Compound; Space group; System; Theory; Remark; Result
aluminium nitride; -; zirconium–oxygen complex (ZrAl–ON), charge -1, spin 1/2, about Cs symmetry, nucleus: Al with 4 N at 1.87 to 1.89 Å, 2.95 Å from the atom with the most spin, mean of 2 alike; PBEsol on HSE06 geometries; -; N↑ − N↓ in the atom's Voronoi cell 0.032 electrons
amorphous HfO2 on monolayer MoS2; -; "O atom (bonded to 3 Hf at 2.07 to 2.24 Å; 0.0 Å from the defect's centre; 1.5 Å into the amorphous HfO2 from the interface) at an O dangling bond (backed by three Hf) (charge -1; 1.5 Å into the amorphous HfO2 from the interface) in a stack"; HSE06 ΔSCF on HSE06+D3(BJ) geometries; "atoms' shifts narrowly missed their lab check; one small model of the interface"; O 1s binding energy shift relative to the average inside the defect-free amorphous HfO2 -1.24 eV
α-cristobalite SiO2(101) with 4.9 single silanols per nm²; -; "Co atom (in CoHO2; bonded to O, and to 2 O of the surface) of the adsorbed product of the step O-Co(C5H5)* + H2O2 → O-Co(OOH)* + CpH (earlier: CoCp2 binds at O-H and loses Cp as CpH), coverage 0.61 per nm²"; r2SCAN on r2SCAN+rVV10 geometries; the product may have lower forms; "ground-state QTAIM charge of Co 1.25 e; ground-state local spin moment of Co 2.57 μB"
amorphous In-Zn oxide (In:Zn = 1:5); -; "Zn atom (bonded to 3 O; 3.54 Å from the defect) at an O vacancy with one H 4.0 Å away (charge -1; as H on metal; the missing O was bonded to 4 Zn; the metals nearest to the vacant site are In at 1.9 Å, Zn at 2.0 Å, Zn at 2.0 Å, Zn at 2.0 Å and In at 3.2 Å)"; r2SCAN; "not checked against measurements; a learned potential made the glass; it may ionize in a larger cell; metals trap two of the electrons, and in HSE06 such forms are almost never as stable as charge +1; without the cell's charged background, about 0.2 eV higher per unit of positive charge; with the core hole its sign may differ"; "Zn 1s BE shift (initial state only) vs. mean Zn BE of the defect-free film 0.92 eV; initial-state Zn 1s core-level shift (CLS) from the same atom's binding energy in the pristine structure 0.07 eV"
monoclinic ZrO2; P21/c; F on O's site next to a vacancy of O, in the lowest form on its migration path; HSE06; "a rival form or path lies close; not checked against measurements"; "lowest eigenvalue of the elastic dipole tensor in charge state +1, with the Fermi level at the VBM (positive for lattice expansion) -3.1 eV; middle principal elastic dipole moment at charge +1, Fermi level at VBM (sign convention: positive expands the crystal) 0.3 eV; most positive principal value of the elastic dipole tensor for charge state +1, Fermi level pinned at the VBM (positive for an expansive defect) 2.0 eV"
amorphous In-Ga oxide (In:Ga = 2:1); -; "Ga atom (bonded to 5 O; 3.83 Å from the defect) (the higher in coupling of 2 such) at interstitial H (charge -1; as H on metal; nearest metals Ga at 1.8 Å, In at 1.9 Å, Ga at 2.5 Å, Ga at 2.9 Å and Ga at 3.1 Å)"; LAK on r2SCAN geometries; "such values missed their lab check; a learned potential made the glass; usually not the lowest form at this charge"; ⁷¹Ga NMR quadrupolar coupling parameter C_Q 20.6 MHz
a-InGaZnO (In:Ga:Zn = 4:2:3); -; "O atom (bonded to 3 In; 3.57 Å from the defect) at an O vacancy with one H 3.5 Å away (charge -1; as H on metal; the missing O was bonded to 3 In and 1 Zn; the metals nearest to the vacant site are In at 1.9 Å, In at 2.2 Å, In at 2.2 Å, In at 2.4 Å and Zn at 2.9 Å)"; r2SCAN; "such values missed their lab check; a learned potential made the glass; it may ionize in a larger cell; metals trap two of the electrons, and in HSE06 such forms are almost never as stable as charge +1"; "¹⁷O quadrupolar coupling constant C_Q 3.35 MHz; asymmetry ηQ of the quadrupole coupling tensor 0.88"
HCOOH(ads) → HCOO(ads) + H(ads) on Mo(110) at a PF3 precoverage of 3.6 nm⁻²; -; slab area 1.12 × 10⁻¹⁴ cm² per cell; harmonic transition-state theory on RPBE//rev-vdW-DF2; -; "log10 of the rate constant of the forward reaction in s⁻¹ at 200 °C 8.8; log10 of the rate constant of the forward reaction in s⁻¹ at 300 °C 9.6; log10 of the rate constant of the forward reaction in s⁻¹ at 400 °C 10.2; log10 of the reverse rate coefficient in s⁻¹ per surface site at 300 °C, for unit coverages of the reacting species -1.4"
CaF2; Fm-3m; B migration by the interstitial mechanism, path: the lowest for long-range travel, charge -1; r2SCAN; "a rival form or path lies close; the supercell may bias an open shell's anisotropy; not checked against measurements"; "migration barrier at a hydrostatic volumetric strain of -1.5% 1.077 eV; migration barrier at a hydrostatic volumetric strain of +1.5% 1.083 eV; lowest migration barrier over all orientations under -2% biaxial strain in the (001) plane 0.996 eV; lowest migration barrier over all orientations under +2% biaxial strain in the (001) plane 0.942 eV; activation energy for migration in the most favorable orientation, uniaxially stressed along [110] to -1% strain 1.057 eV; activation energy for migration in the most favorable orientation, uniaxially stressed along [110] to +1% strain 1.023 eV"
amorphous HfO2 with 6.7 × 10¹⁴ OH groups/cm²; -; "reaction O-ZrCl3* + H2O → O-ZrCl2(OH)* + HCl (co-reactant's ligand exchange; following O-H* + ZrCl4 → O-ZrCl3* + HCl; the grafted Zr is bonded to one O and one OH of the surface), simulation box cross-sectional area: 1.19 nm2"; r2SCAN+rVV10; "not checked against measurements; includes a rearrangement of the surface; one patch of a glass that a learned potential made"; initial-state adsorption energy ΔE_ads (negative if energetically favourable) -1.09 eV
indium gallium oxide (amorphous, 1 In per 2 Ga); -; "O atom (bonded to 2 In and 2 Ga; to 2 In and 1 Ga without the defect; 2.43 Å from the defect) at an O vacancy holding one H (charge +1; as H on metal; the missing O was bonded to 1 In and 3 Ga; nearest metals Ga at 1.9 Å, Ga at 1.9 Å, Ga at 2.4 Å, In at 2.7 Å and Ga at 3.2 Å)"; HSE06 on r2SCAN geometries; "such values missed their lab check; a learned potential made the glass; the sign means little, as η is near 1"; ¹⁷O quadrupolar coupling constant C_Q -2.70 MHz
gallium zinc oxide (amorphous, 1 Ga per 5 Zn); -; "Zn atom (with a share of the trapped electrons; neighbours O at 1.94, 2.02 and 2.06 Å; nearest metal Zn at 2.38 Å; 2.4 Å from the defect) at interstitial H (charge -1; as a hydroxyl; nearest metals Zn at 2.3 Å, Zn at 2.3 Å, Zn at 2.4 Å, Zn at 2.4 Å and Zn at 2.5 Å)"; LAK ΔSCF on r2SCAN geometries; "not checked against measurements; a learned potential made the glass; it may ionize in a larger cell; metals trap two of the electrons, and in HSE06 such forms are almost never as stable as charge +1; includes a lasting rearrangement of the glass; without the cell's charged background, about 0.2 eV higher per unit of positive charge"; XPS chemical shift ΔEb of the Zn 2p level relative to its mean in the defect-free film -0.60 eV
indium gallium oxide (amorphous, 1 In per 5 Ga); -; "O atom (bonded to 2 Ga; to 3 Ga without the defect; 2.95 Å from the defect) at an O vacancy (charge 0; the missing O was bonded to 1 In and 2 Ga; nearest metals Ga at 1.4 Å, In at 1.7 Å, Ga at 2.6 Å, Ga at 3.5 Å and Ga at 3.5 Å)"; LAK on r2SCAN geometries; "such values missed their lab check; a learned potential made the glass; includes a lasting rearrangement of the glass"; ¹⁷O quadrupolar coupling constant C_Q -5.85 MHz
zirconium(III) nitride; No. 225; V_Zr–S complex, S neighboring 1 N, incl. Zr vacancy formation, μ_S from H2S with H2 as product, μ_Zr from pure Zr; r2SCAN+rVV10 on rescaled r2SCAN geometries; not checked against measurements; "solution energy E_sol excluding zero-point energy 5.94 eV; ΔE_sol (with r2SCAN ZPE correction) 5.86 eV"
one argon atom introduced into the amorphous Ta36Si14N50 structure; -; averaged over structural models, excluding tunneling; RPBE + harmonic transition-state theory on rescaled r2SCAN geometries and vibrations; "not checked against measurements; one hop may have a higher saddle; mostly host atoms move at a saddle, so the prefactor is poor; the glass itself settled at a site, which makes this unsure; the chain of hops may not join up in DFT; leaves out a cell with no converged saddle; for H in metallic glasses such barriers are mostly above the measured ones; a learned potential made the glass; may be off by several orders of magnitude"; "base-10 logarithm of the diffusivity in m²/s at 25 °C -83.3; base-10 logarithm of the diffusivity in m²/s at 100 °C -68.0; base-10 logarithm of the diffusivity in m²/s at 400 °C -40.7"
beta-Ga2O3; C2/m; Hg on Ga's site, charge +1, spin 1, on the Ga site with 6 O at a mean 2.00 Å, about Cs symmetry, nucleus: Ga with 6 O at 1.92 to 2.08 Å, 3.14 Å from the atom with the most spin, mean of 2 alike; PBEsol on HSE06 geometries; -; "⁶⁹Ga nuclear quadrupole coupling eQV_zz/h 5.04 MHz; N↑ − N↓ in the atom's Voronoi cell -0.002 electrons"